First-principles data

DFT (r2SCAN) predicts that the (110) surface of Mg4Zn11BeS16 in I-42m has a surface energy σ of 0.57 J/m^2.
r²SCAN+rVV10 predicts that the Ga4Bi3As (331) surface in P-43m has a surface energy σ of 0.64 J/m^2.
DFT (r2SCAN) predicts that the Hf3Cu4 (107) surface in I4/mmm has a surface energy σ of 2.02 J/m^2.
DFT (r2SCAN) gives the Mg4Ti5OsO16 (11-2) surface in P1 (remark: may be polar) a surface energy σ of 1.19 J/m^2.